Calculated properties

| Crystal | Space group | Theory | Result |
|---|---|---|---|
| SrCo(PO4)2 | P-1 | r2SCAN+U | volume 13.2 Å³/atom |
| KCoPO4·H2O | Pc | r2SCAN+U | elastic constant (C44) 14.5 GPa; elastic constant (C55) 23.1 GPa; elastic constant (C66) 29.1 GPa; elastic constant (C15) -10.1 GPa; elastic constant (C25) -0.7 GPa; elastic constant (C35) -0.6 GPa |